DFT results

compound, symmetry, functional, result, experimental value
cubic AlC₂InTh₆, Fm3̄m, DFT-r2SCAN, density 9.92 g/cm³; energy above competing phases 28 meV/atom; cohesive energy 6.02 eV/atom; states at Fermi level 0.76 per eV per atom, -
tetragonal CrMnO₄Ti, P4₁, r2SCAN+U, density 4.65 g/cm³, -
cubic Ba₂O₆ReSc, Fm3̄m, DFT-PBE, density 7.22 g/cm³; energy above competing phases -37 meV/atom; cohesive energy 6.12 eV/atom; states at Fermi level 0.36 per eV per atom, -
tetragonal Co₂Rb₂S₄Zn, P4₂/nnm, DFT-r2SCAN, density 3.87 g/cm³; energy above competing phases 46 meV/atom; cohesive energy 3.59 eV/atom, -
orthorhombic B₂NiTi₃, Pmmm, DFT-PBE, density 5.31 g/cm³; energy above competing phases 44 meV/atom; cohesive energy 6.17 eV/atom; states at Fermi level 0.73 per eV per atom, -
orthorhombic MgNaO₄V, Cmcm, DFT-r2SCAN, density 3.25 g/cm³; energy above competing phases 6 meV/atom; cohesive energy 5.35 eV/atom, -
triclinic Al₃ClNa₄O₁₂Ti₃, P1, DFT-r2SCAN, density 2.83 g/cm³; energy above competing phases 104 meV/atom; cohesive energy 5.68 eV/atom, -
triclinic Mn₂Na₃O₅, P1̄, r2SCAN+U, density 4.02 g/cm³, -
triclinic Ni₉O₁₀, P1̄, r2SCAN+U, density 6.39 g/cm³; energy above competing phases 31 meV/atom, -
CuBC4N4, P-43m, DFT-r2SCAN, density 1.90 g/cm³; energy above competing phases 492 meV/atom; cohesive energy 5.76 eV/atom, density 1.849 g/cm³ (from X-ray cell)
rhombohedral Fe₄KO₈Rb, R3, DFT-r2SCAN, density 3.76 g/cm³; cohesive energy 4.66 eV/atom; states at Fermi level 0.19 per eV per atom, -
rhombohedral BaO₆SrTh₂, R32, DFT-r2SCAN, density 7.29 g/cm³; cohesive energy 6.88 eV/atom, -
monoclinic AsF₇OW, P2₁/m, r2SCAN+D4, density 4.62 g/cm³, -
VMnP4, Cm, DFT-r2SCAN, density 4.82 g/cm³; energy above competing phases 89 meV/atom; cohesive energy 4.05 eV/atom; states at Fermi level 0.07 per eV per atom, -
tetragonal B₂BeF₈, I4₁22, DFT-r2SCAN, density 1.64 g/cm³; cohesive energy 5.21 eV/atom, -
orthorhombic HfK₂O₃, Cmcm, DFT-r2SCAN, density 4.76 g/cm³; cohesive energy 5.48 eV/atom, -